PBE0-D3(BJ) gives gaseous TaCl4(OPh) a closest Ta-Cl separation between the central atom and its ligands of 2.274 Å, a d_max(Ta-Cl), center to ligand of 2.328 Å, a Ta-O bond distance, center to ligand of 1.859 Å, an IAO partial charge of the central Ta atom of 1.40 e and a QTAIM atomic charge q(Ta) at the central atom of 2.68 e.

rev-vdW-DF2//r2SCAN+rVV10 predicts that the reaction Ru(EtCp)2 → C14H17Ru* + H* (by C-H scission; Ru(EtCp)2 = bis(ethylcyclopentadienyl)ruthenium) at a full inhibitor layer of hexanethiol (bound by HexSH → C6H13S* + ½ H2; 6.1 per nm²), less one molecule per cell, on bare copper(111) (surface cell area 1.48 nm²) (remark: not checked against measurements; the inhibitors move aside, over an unknown barrier) has a reaction energy with the products still adsorbed, referenced to the separated reactants of 2.42 eV.

r2SCAN meta-GGA gives InGaZnO4 (R3m) with Ge on 25% of the Zn sites (3.1×10²¹ cm⁻³) (crystal with Ga and Zn in separate layers, periodic array of neutral dopants, at the undoped r2SCAN lattice, no spin-orbit coupling) (remark: the same calculation in HSE06 missed its lab check) a calculated electron-induced band gap change in the pristine host (jellium model, equal carrier density) of -0.028 eV, an increase in the optical gap ΔE_g,opt (undoped host, equal electron density in jellium) of 2.698 eV, an electron effective mass from the plasma frequency (undoped host in jellium, same n) of 0.786 m_0 and an unscreened plasma energy ħω_p of the undoped host at the same electron density in jellium of 3.28 eV.

r2SCAN meta-GGA gives wurtzite AlN with Be on 16.7% of the cation sites and Ge on 16.7% of the cation sites (stress-free, one quasi-random Al32Be8Ge8N48 cell) (remark: the same calculation in r2SCAN+rVV10 missed its lab check) an optical dielectric constant normal to the c-axis of 4.47 and an optical dielectric constant along the c-axis of 4.66.

a collision-limit estimate on ωB97M(2)//PBE0-D3(BJ) predicts that the gas-phase reaction PMe3 → PMe2 + Me (remark: not checked against measurements) has an upper-bound log10 k(p→∞) at 200 °C, with k in s⁻¹ of -15.7, an upper-bound log10 k(p→∞) at 300 °C, with k in s⁻¹ of -9.7 and an upper-bound log10 k(p→∞) at 400 °C, with k in s⁻¹ of -5.5.

HSE06 ΔSCF on r2SCAN+rVV10 geometries gives a C atom (in C7H11HfN; bonded to H, 2 C and Hf; one of 5 alike) of the adsorbed product of the step O-H* + O-Hf(C5H5)(NMe2)2* → (O)2Hf(C5H5)(NMe2)* + HNMe2 (earlier: HfCp(NMe2)3 binds at O-H and loses NMe2 as HNMe2) on ZrO2(-111) (monoclinic, hydroxylated, bridging OH at 4.5 nm⁻²) (adsorbate coverage of 0.75 per nm²) (remark: not checked against measurements; the product may have lower forms) a shift in carbon 1s binding energy from that of carbon bonded to H, 2 C and Hf in gaseous cyclopentadienyltris(dimethylamido)hafnium of -0.40 eV.

r2SCAN meta-GGA gives wurtzite AlN with Zn on 33.3% of the cation sites and Ta on 16.7% of the cation sites (stress-free, one quasi-random Al24Zn16Ta8N48 cell, single domain) (remark: the same calculation in r2SCAN+rVV10 missed its lab check; linear only in small strains) a piezoelectric modulus d33 of 16.6 pm/V, a piezoelectric modulus d31 of -4.8 pm/V, a piezoelectric modulus d15 of -2.1 pm/V and a d33,f piezo coefficient of a clamped thin film (c-axis direction) of 11.94 pm/V.

LAK on r2SCAN geometries predicts that a Ga atom (bonded to 4 O at 1.81 to 1.92 Å) in amorphous In-Ga-Zn oxide (In:Ga:Zn = 4:2:3) (defect-free, quenched sample 3) (remark: such values missed their lab check; a learned potential made the glass) has a nuclear quadrupole coupling constant C_Q of ⁷¹Ga of 16.4 MHz.

r2SCAN + dilute-defect thermodynamics predicts that a Si-on-W antisite (Si_W) in tetragonal W5Si3 [I4/mcm, No. 140] (W at the 16k position) (remark: not checked against measurements) has a low-T effective defect formation energy, E_f^eff, for the on-stoichiometry crystal of 2.37 eV.

HSE06 ΔSCF on r2SCAN+rVV10 geometries predicts that an N atom (in CH5GaN; bonded to 2 H and Ga; accepting 2 H bonds from N, donating an H bond to N) of the adsorbed product of the step N-GaMe2* + NH3 → N-GaMe(NH2)* + CH4 (earlier: GaMe3 binds at N-H and loses Me as CH4) on β-Si3N4 (0001) with surface densities of 6.0 nm⁻² for NH2 and 6.0 nm⁻² for NH (adsorbate coverage of 0.67 per nm²) (remark: its lab check passed, but had no case like this; the product may have lower forms) has a N 1s core ionization energy (relative to the vacuum level of the surface with no adsorbate, calibrated using one experimental peak) of 401.23 eV and a N 1s binding energy shift relative to the substrate peak of 0.79 eV.

r2SCAN+rVV10 predicts that 1,2,4-triazole adsorbed on bare Mo(110) (coverage 0.89 per nm², intact) has a shortest adsorbate–surface C–Mo distance of 2.42 Å, a shortest adsorbate–surface N–Mo distance of 2.12 Å, a largest Δr(C–N) upon adsorption of 0.144 Å, a largest N-N bond length change, adsorbed minus free molecule of 0.107 Å and a largest Δr(C–H) upon adsorption of 0.021 Å.

ωB97M-V//ωB97X-D3(BJ) gives the gas-phase dissociation Al(SiCl3)Cl2⁺ (rearranged) → AlCl2 + SiCl3⁺ (remark: not checked against measurements) a reaction energy for dissociation at 0 K of 1.66 eV.

transition-state theory on r2SCAN+rVV10 predicts that W(CO)6 adsorbed on clean TiN(100) (10 Pa gas pressure, 1.16 nm² cell) (remark: not checked against measurements) has a log10(θ) at adsorption-desorption equilibrium for the intact molecule, 250 °C, reactions ignored of -0.1.

HISS + one-dimensional multiphonon theory with HSE06 coupling predicts that P on Ga's site in zinc-blende GaAs [F-43m] (net spin 0 μB at charge +2 and 1 μB at charge +1) (remark: from an extrapolated curve; other routes probably dominate; such values missed their lab check badly, and real capture can be far faster) has a σ_n(T = 300 K) for direct multiphonon capture of an electron at a defect of charge +2 of 3e-19 cm².

RPBE-D3(0) on r2SCAN+rVV10 geometries predicts that free-standing graphene with a six-atom hole (one ring) (in a periodic sheet of 66 atoms) has a size of the largest atomic moment that opposes the main one (in its PAW sphere) of 0.52 μB and a size of the largest atomic moment (in its PAW sphere) of 0.52 μB.

B2GP-PLYP-D3(BJ)//ωB97X-D3(BJ) predicts that the gas-phase EI fragmentation pathway HfCl2 + e⁻ → HfCl + Cl⁺ + 2e⁻ (remark: not checked against measurements; spin-contaminated) has a thermodynamic energy threshold E_thr at 0 K of 18.13 eV.

PBE0-D3(BJ)//ωB97X-D3(BJ) gives the gas-phase dissociative ionization e⁻ + SiI(NMe2)3 → Si(NMe2)3 + I⁺ + 2 e⁻ (remark: not checked against measurements) a thermodynamic energy threshold E_thr at 0 K of 13.91 eV.

r2SCAN+rVV10 gives an inhibitor layer of pyrrole (bound by pyrrole + OH* → C4H4N* + H2O) on amorphous SiO2 with 4.1 OH per nm² (1.45 nm² cell, 0.7 molecules per nm²) (remark: one patch of a glass that a learned potential made; the slab has a lower form; this layer may not form) an average N-Si bond length to the surface of 1.73 Å, an average total Bader charge of the largest chemisorbed fragment of a molecule of -0.79 e and a change in the cell's dipole moment from the uninhibited surface (positive if its positive end points outward) of -0.18 e Å.

ωB97M-V without VV10//ωB97X-D3(BJ) gives gaseous N2H (name: diazenyl radical) a μ_tot of 1.92 D.

r2SCAN ΔSCF gives a Ga atom (neighbours O at 1.85, 1.85 and 1.86 Å; H at 1.63 Å; nearest metal Zn at 3.17 Å; 1.63 Å from the defect) at an O vacancy holding one H (charge +1; as H on metal; the missing O was bonded to 2 Ga and 1 Zn; nearest metals Ga at 1.8 Å, Zn at 2.0 Å, Ga at 2.8 Å, Zn at 3.2 Å and In at 3.3 Å) in amorphous InGaZnO4 (remark: not checked against measurements; a learned potential made the glass; without the cell's charged background, about 0.2 eV higher per unit of positive charge) a core-electron binding energy shift ΔCEBE of Ga 2p from the Ga mean in the defect-free film of 0.42 eV.

ωB97M-V//ωB97X-D3(BJ) gives gaseous OsCp (name: (cyclopentadienyl)osmium) (remark: a structure keeps a stray imaginary mode) an IE_v of 5.96 eV.

LAK on r2SCAN geometries predicts that an O atom (bonded to 2 In and 1 Zn; 3.92 Å from the defect) at interstitial H (charge -1; as H on metal; nearest metals In at 1.9 Å, Zn at 2.0 Å, In at 2.0 Å, Ga at 3.2 Å and In at 3.5 Å) in amorphous In-Ga-Zn-O (In:Ga:Zn = 4:1:1) (remark: such values missed their lab check; a learned potential made the glass; usually not the lowest form at this charge) has a ¹⁷O C_Q of 4.65 MHz.

r2SCAN + a wind-force scattering model gives the jump of one solute Ga atom into a neighboring W vacancy in W [Im-3m] (2.74 Å jump with fractional vector 0.5, 0.5, 0.5) (remark: this method missed its lab check; the calculated sign isn't robust; its sign is often wrong in transition metals) a wind effective valence times resistivity, K, with the current parallel to the atomic jump (negative sign for a wind force along the electron flow) of 22 μΩ cm.

r2SCAN meta-GGA predicts that Si at the (21-31) twin boundary in hcp Ru (substituting on the most compressed Ru site, one solute atom per 0.93 nm²) (remark: this method missed its lab check) has a segregation energy ΔE_seg from a bulk Ru substitutional site (negative if bound) of -0.30 eV.

r2SCAN+rVV10//rev-vdW-DF2 gives MoOCl(ads) on β-Mo2N(001) (Mo/N-term.) (remark: the same calculation in rev-vdW-DF2 missed its lab check on binding energies) an adsorption free energy in the harmonic approximation at 200 °C and 10 Pa of -4.43 eV, an adsorption free energy in the harmonic approximation at 300 °C and 10 Pa of -4.12 eV and an adsorption free energy in the harmonic approximation at 400 °C and 10 Pa of -3.82 eV.

RPBE + dilute-defect thermodynamics predicts that the Al self-interstitial (Al_i) in tetragonal Al3V [I4/mmm, No. 139] (Al3Ti-type structure) (remark: not checked against measurements; a host atom left its site as it relaxed; may not be converged with the cell's size) has a low-T effective defect formation energy, E_f^eff, for the on-stoichiometry crystal of 4.74 eV.

HISS gives interstitial molecular O2 in amorphous In-Ga-Zn-O with In:Ga:Zn of 2:1:1 (at a site next to a void, relaxing in charge state 0 to triplet O2 with one O not bonded to any metal and the other bonded to Zn at 2.49 Å, Fermi level at the CBM, relative to O2 gas) (remark: a learned potential made the glass; not checked against measurements, and a related check on crystals missed; without dispersion; one site in one model) an energy required to form the defect in charge state 0 of 1.21 eV, an energy required to form the defect in charge state -1 of 0.11 eV and an energy required to form the defect in charge state -2 of -0.54 eV.

HSE06-D3(BJ)//r2SCAN+rVV10 predicts that the reaction La(NMe2)2* + F* + Ga(NMe2)3(g) → La(NMe2)3* + GaF(NMe2)2(g) at a top La atom (originally bonded to 9 F) on LaF3(0001) (1.33 nm² cell) (remark: not checked against measurements; a state may be metastable) has a ligand-uptake reaction energy of 1.37 eV.

DD-PBE0 on HSE06 geometries predicts that a B–vacancy defect pair (B_Ge–Vac_Si) in zinc-blende Si0.5Ge0.5 (an ordered alloy, charge -1, spin 1, about C3v symmetry, nucleus: Si with 4 Ge at 2.40 to 2.41 Å, 6.17 Å from the atom with the most spin, mean of 3 alike) (remark: the ground state is unsure) has a Voronoi spin population of the atom of 0.012 electrons.

r2SCAN meta-GGA predicts that Sn replacing Ti at the (011) twin boundary in C54-phase TiSi2 (substituting on the most open Ti site, one solute atom per 1.13 nm², with a the shortest axis and c the longest) (remark: not checked against measurements) has an E_seg relative to a substitutional site in bulk TiSi2 (negative if bound) of -0.95 eV.

GGA-PBEsol gives polar orthorhombic (Pca21) HfO2 with Sn on 6.25% of the cation sites ((111) film at +2% biaxial strain, one quasi-random Hf30Sn2O64 cell) (remark: not checked against measurements) a calculated band gap (counting any defect levels) of 3.75 eV.

HSE06 on r2SCAN geometries gives an O atom (bonded to 2 Ga and 2 Zn; 3.25 Å from the defect) at interstitial H (charge +1; as a hydroxyl; nearest metals Ga at 2.5 Å, Zn at 2.6 Å, Ga at 2.8 Å, Ga at 3.4 Å and Zn at 3.5 Å) in amorphous GaZnO_x (Ga/Zn = 5/1) (remark: such values missed their lab check; a learned potential made the glass; includes a lasting rearrangement of the glass) a ¹⁷O C_Q of 2.41 MHz.